First-principles data

At the r²SCAN level, Ba2CuZn (R3m) shows a unit-cell edge length a of 4.523 angstrom, a cell length c of 25.74 angstrom, a crystal density of 4.409 g/cm^3, a mean NN distance of 2.991 angstrom, a distance from zinc to the closest atom in its first coordination shell of 2.612 angstrom and a longest Zn–neighbour distance in the first coordination sphere of 2.612 angstrom.